Compound & Space group & Theory & Remark & Calculated bandgap [eV] & measured \\
\hline
Au3BrCs6H2 & #12 & r²SCAN+rVV10 & - & 2.35 & - \\
AgBiC2O6 & #15 & HSE06 hybrid DFT & - & 4.47 & - \\
ClNiO2Sb & #11 & HSE06 hybrid DFT & - & 3.24 & - \\
Fr2Ag2ZrTe4 & C222 & HSE06 hybrid DFT & - & 2.05 & - \\
Li4SnSb2 (lithium tin antimonide) & #166 & HSE06 hybrid DFT & - & 0.80 & - \\
Al2MnS3Se & #1 & HSE06 hybrid DFT & - & 3.67 & - \\
WP2O7 & P21 & HSE06 hybrid DFT & - & 1.85 & - \\
BaCl2O8 & #70 & r2SCAN meta-GGA & - & 6.71 & - \\
C15H10F5NO & #9 & HSE06 hybrid DFT & - & 4.63 & - \\
C6CdN6Pd & #225 & HSE06 hybrid DFT & - & 5.81 & - \\
Cs3SrSn2Cl9 (cesium strontium tin chloride) & #164 & r²SCAN+rVV10 & - & 2.61 & - \\
Ta4Co5As5 (tantalum cobalt arsenide) & #82 & r2SCAN meta-GGA & - & 1.36 & - \\
InCmS3 & #26 & HSE06 hybrid DFT & - & 2.34 & - \\
C2Li2O6Zn & #148 & HSE06 hybrid DFT & - & 5.75 & - \\
C12H8Br2GeN2 & #15 & HSE06 hybrid DFT & - & 2.25 & - \\
LaAlWO6 (lanthanum aluminum tungsten oxide) & #149 & r2SCAN meta-GGA & - & 3.54 & - \\
YZrTaN3 & P21/m & r2SCAN meta-GGA & - & 0.00 & - \\
h-BN-type OZn & - & r2SCAN meta-GGA & - & 1.49 & OZn (phase not stated): band gap 3.37 eV (bulk literature value) \\
Pt3Ga5Si (platinum gallium silicide) & #15 & HSE06 hybrid DFT & - & 0.00 & - \\
TlSe3 (thallium selenide) & #41 & HSE06 hybrid DFT & - & 0.00 & - \\
NaDyO2 (sodium dysprosium oxide) & #141 & HSE06 hybrid DFT & 4f levels left out & 5.74 & - \\
Pb2V3O9 & Cc & HSE06 hybrid DFT & - & 2.97 & - \\
C5H10N2O7P2 & #2 & HSE06 hybrid DFT & - & 6.13 & - \\
Rb3AuH4 (rubidium gold hydride) & #59 & r2SCAN meta-GGA & - & 2.33 & - \\
B2AsP & I-42d & GW (G₀W₀@r²SCAN) & - & 2.04 & - \\
intermetallic Mn2Fe3Al4 & #164 & r2SCAN meta-GGA & - & 0.00 & - \\
Fr2CuInCl6 (francium copper indium chloride) & #225 & HSE06 hybrid DFT & - & 1.23 & - \\
sperrylite (As2Pt) & - & HSE06 hybrid DFT & - & 0.62 & band gap 0.8 eV (thermal gap) \\
C5H12N2O & C2/c & HSE06 hybrid DFT & - & 6.06 & - \\
LiTlO (lithium thallium oxide) & #166 & HSE06 hybrid DFT & - & 2.11 & - \\
LiAg5F6 (lithium silver fluoride) & #12 & HSE06 hybrid DFT & - & 1.67 & - \\
YRhSb & P-62m & r2SCAN meta-GGA & - & 0.00 & - \\